Within r2SCAN+rVV10, an 8-layer stack of H-MoTe2 in AbA BcB CaC AbA BcB CaC AbA BcB stacking (stacking listed bottom to top, anions in uppercase) (remark: not checked against measurements) is found to have a valence band maximum relative to the vacuum above (at Γ) of -5.064 eV, a share of the valence band maximum on layer 1 from the bottom of 0.00 %, a share of the valence band maximum on layer 2 from the bottom of 0.00 %, a share of the valence band maximum on layer 3 from the bottom of 0.00 %, a share of the valence band maximum on layer 4 from the bottom of 0.00 % and a share of the valence band maximum on layer 5 from the bottom of 3 %.